{"formula": "ZnCo2Y3", "sg": "P4/mmm, no. 123", "case": "(110) facet, 4.7 Å thick layer", "xc": "PBEsol", "E_vac − EF [eV]": 2.93}
{"formula": "NiTiGe2", "sg": "P4/nmm, no. 129", "case": "(100) facet, 11.0 Å thick layer", "xc": "HISS", "E_vac − EF [eV]": 4.47}
{"formula": "Rh2ZrSc", "sg": "Fm-3m, no. 225", "case": "(110) facet, 9.1 Å thick layer", "xc": "r2SCAN", "E_vac − EF [eV]": 4.06}
{"formula": "AlNiPdTi", "sg": "F-43m, no. 216", "case": "(110) facet, 12.8 Å thick layer", "xc": "r2SCAN", "E_vac − EF [eV]": 4.35}
{"formula": "InPu", "sg": "P4/mmm, no. 123", "case": "(110) facet, 11.0 Å thick layer", "xc": "PBEsol+SOC", "E_vac − EF [eV]": 3.74}
{"formula": "InGeTe3", "sg": "P21/m", "case": "(100) surface, 11.1 Å film", "xc": "PBEsol", "E_vac − EF [eV]": 4.72}
{"formula": "ReUB4", "sg": "Cmmm, no. 65", "case": "(010) facet, 13.9 Å thick layer", "xc": "HSEsol", "E_vac − EF [eV]": 3.18}
{"formula": "NbTi", "sg": "Pm-3m, no. 221", "case": "(110) facet, 13.7 Å thick layer", "xc": "r2SCAN", "E_vac − EF [eV]": 4.57}
{"formula": "SnVSe4", "case": "ultrathin sheet", "xc": "HSE06", "remark": "doubtful: this k-mesh is coarse for a metal", "E_vac − EF [eV]": 6.12}
{"formula": "C14 Ni3Nb2Si", "case": "(10-10) facet, 4.2 Å thick layer", "xc": "LDA", "E_vac − EF [eV]": 4.39}
{"formula": "TiV2C2", "sg": "R-3m", "case": "(11-20) surface, 5.9 Å film", "xc": "r2SCAN+D3(BJ)", "E_vac − EF [eV]": 3.56}
{"formula": "Mo5V2", "sg": "C2/m, no. 12", "case": "(001) facet, 20.4 Å thick layer", "xc": "BEEF-vdW", "E_vac − EF [eV]": 3.94}
{"formula": "CuNi2Ru", "sg": "P4/mmm, no. 123", "case": "(110) facet, 7.3 Å thick layer", "xc": "r2SCAN", "E_vac − EF [eV]": 4.84}
{"formula": "Pd5Zr3", "sg": "P4/mmm, no. 123", "case": "(110) facet, 9.7 Å thick layer", "xc": "r2SCAN", "E_vac − EF [eV]": 4.07}
{"formula": "Hf4TiN4", "sg": "I4/m", "case": "(001) surface, 6.8 Å film", "xc": "r2SCAN", "E_vac − EF [eV]": 2.87}
{"formula": "Sc2BiSe", "sg": "R-3m", "case": "(10-10) surface, 5.7 Å film", "xc": "HSE06", "E_vac − EF [eV]": 3.54}
{"formula": "CoFe5Mn2", "sg": "P-6m2, no. 187", "case": "(11-20) facet, 3.7 Å thick layer", "xc": "PBEsol", "remark": "doubtful: the cells may differ in a second way, such as a distortion that only some of them made, so their differences needn't come from the stated change", "E_vac − EF [eV]": 4.02}
{"formula": "SnPd2Ca", "case": "(100) thin film, thickness: approx. 8 Å, indexing: ordered cell, substitution: Ge for outermost Sn", "xc": "HISS", "E_vac − EF [eV]": 3.13}
{"formula": "VTiO4", "sg": "Imm2, no. 44", "case": "(010) facet, 7.5 Å thick layer", "xc": "SOGGA", "E_vac − EF [eV]": 4.50}
{"formula": "Ga3FeNb2", "sg": "P6_3/mmc, no. 194", "case": "(10-10) facet, 8.7 Å thick layer", "xc": "r2SCAN", "remark": "doubtful", "E_vac − EF [eV]": 4.12}
{"formula": "Ta2BP", "sg": "P6_3/mmc, no. 194", "case": "(11-20) facet, 5.0 Å thick layer", "xc": "r2SCAN", "E_vac − EF [eV]": 4.37}
{"formula": "Ga2FeY8", "sg": "C2/m, no. 12", "case": "(110) facet, 14.3 Å thick layer", "xc": "r2SCAN", "E_vac − EF [eV]": 3.13}
{"formula": "RhMnHf2", "sg": "P4/mmm, no. 123", "case": "(110) facet, 4.5 Å thick layer", "xc": "optB88-vdW", "E_vac − EF [eV]": 3.58}
{"formula": "Sc4PS4", "sg": "I4/m, no. 87", "case": "(110) facet, 11.5 Å thick layer", "xc": "r2SCAN", "E_vac − EF [eV]": 3.67}